Calculated properties

SevenNet-l3i5 (machine-learned potential) run on BaCaHgBi2 in Cmc21 finished: G_H = 8.88 GPa, aggregate Young's modulus Y (VRH) = 24.01 GPa, isotropic Poisson ratio (VRH) = 0.352, isotropic aggregate V_P = 2.289 km s⁻¹, isotropic aggregate V_S = 1.094 km s⁻¹, Debye temperature from elastic constants = 111.3 K
LDA run on 2H-TaS2 finished: N(E) within ~0.4 eV of E_F = 0.639 states/eV per atom
PBEsol run on ScInAl2N4 in R-3m finished: C13 = 94.08 GPa, C33 = 492.1 GPa, C44 = 134.2 GPa, isotropic Poisson ratio (VRH) = 0.232
PBEsol run on KNaLiNiO2 in I-4m2 (remark: doubtful: the average over energy may be far from the value at the Fermi level itself, and can even change the other way) finished: N(E) within ~0.4 eV of E_F = 0.449 states/eV per atom
MVS run on Sr6ZrO8 in Fm-3m, point defect P_O (6-fold site), 12.5% P-doped finished: M_tot per cell = 0.997 μB, largest atomic spin magnetic moment = 0.324 μB
SevenNet-l3i5 (machine-learned potential) run on Cs4HgP2 in R-3m finished: atomic volume = 48.1 Å³ per atom
HSE06+D3(BJ) run on InGaSe2 in R3m, point defect Al_Ga (site 1 of 2), 1 in every 8 substituted (remark: doubtful: it includes the strain energy of another functional's geometry) finished: substitutional energy = -0.27 eV
PET-MAD-S 1.6 (machine-learned potential) run on Sn3Se4, Bi substituting for Sn (site 1 of 2) in a sheet, 1 in 12 finished: substitutional energy = -0.10 eV
PBEsol run on Mn3Si in Pmmn, (100) surface, 8.2 Å film (remark: doubtful) finished: magnetic moment = 0.17 Bohr magnetons per atom
rev-vdW-DF2 run on Hf4Se3STe4 in Cm finished: E_form = -1.12 eV/atom
PET-OMat-S (machine-learned potential) run on RhPt in I41/amd finished: atomic volume = 14.8 Å³ per atom
PBEsol+DMFT run on Sc2IrCo in P4/mmm, neutral point defect H_i, 32-atom simulation cell finished: largest persistent d-electron local moment in the paramagnet = 0.398 μB, maximum equal-time d-shell moment = 1.464 μB